Formula  Space group  Method  Hyperbolic spectral bandwidth Δ(ħω) [eV]  Average interband ε₂ between 800 and 2500 nm
LaAg<sub>7</sub>Al<sub>5</sub> intermetallic  #44  DFT-r2SCAN  0.00  54
Ca<sub>3</sub>Zn<sub>2</sub> intermetallic  #71  DFT-r2SCAN  0.00  32
BaCa<sub>2</sub>MgPd intermetallic  #123  DFT-r2SCAN  0.00  24
Pd<sub>5</sub>Bi<sub>3</sub> intermetallic  #63  DFT-r2SCAN  0.00  54
Sc2Zn7  Cmcm  DFT-r2SCAN  0.00  50
Ba<sub>2</sub>Pd<sub>3</sub>Zn<sub>5</sub> intermetallic  #72  DFT-r2SCAN  0.00  35
LaSc<sub>2</sub>Ag intermetallic  #123  DFT-r2SCAN  0.00  36
Y<sub>2</sub>MgNi<sub>2</sub> intermetallic  #71  DFT-r2SCAN  0.00  33
Ni7AlSb2P2  I4/mmm  DFT-r2SCAN  0.00  49
MoNi<sub>9</sub>Ga<sub>2</sub> intermetallic  #123  DFT-r2SCAN  0.00  66
Sc<sub>4</sub>NiPd<sub>2</sub>Zn intermetallic  #166  DFT-r2SCAN  0.00  17
BaCa2YAu4  R-3m  DFT-r2SCAN  0.00  29
SrNi<sub>3</sub>Au<sub>2</sub> intermetallic  #191  DFT-r2SCAN  0.00  31
Mg<sub>3</sub>ZrCd<sub>4</sub> intermetallic  #123  DFT-r2SCAN  0.00  35
calcium aluminum germanide (CaAlGe)  #194  DFT-r2SCAN  0.00  8.6
strontium nickel arsenide (SrNi<sub>2</sub>As<sub>2</sub>)  #139  DFT-r2SCAN  0.00  26
Nb<sub>5</sub>Pt<sub>4</sub>Zn intermetallic  #123  DFT-r2SCAN  0.00  36
La<sub>2</sub>Mg<sub>4</sub>IrPd intermetallic  #38  DFT-r2SCAN  0.00  35
sodium silver chloride (NaAg<sub>2</sub>Cl<sub>4</sub>)  #74  r2SCAN+rVV10  0.18  4.1
Ca<sub>6</sub>Al<sub>7</sub> intermetallic  #166  DFT-r2SCAN  0.00  44
LaMgPd intermetallic  #189  DFT-r2SCAN  0.00  40
Sr5YIn6  Immm  DFT-r2SCAN  0.00  33
Y<sub>4</sub>Pd<sub>3</sub>Pt intermetallic  #6  DFT-r2SCAN  0.00  34
strontium platinum indium germanide (SrPt<sub>2</sub>InGe)  #11  DFT-r2SCAN  0.00  33
Zr<sub>6</sub>Rh<sub>5</sub>Ir intermetallic  #71  DFT-r2SCAN  0.00  36
barium yttrium scandium selenide (Ba<sub>3</sub>Y<sub>3</sub>ScSe<sub>8</sub>)  #166  r2SCAN+rVV10  0.00  2.0
NiPt<sub>5</sub>Zn<sub>6</sub> intermetallic  #10  DFT-r2SCAN  0.00  16
Mg<sub>3</sub>AuGa<sub>3</sub> intermetallic  #12  DFT-r2SCAN  0.00  41
Y<sub>8</sub>Ge<sub>3</sub>PTe<sub>4</sub>  #166  r2SCAN+rVV10  0.00  4.7
PtAu<sub>8</sub> intermetallic  #139  DFT-r2SCAN  0.00  31
Mg<sub>5</sub>Au<sub>4</sub> intermetallic  #193  DFT-r2SCAN  0.00  63
Hf<sub>4</sub>AuC<sub>2</sub>Bi  #187  DFT-r2SCAN  0.00  44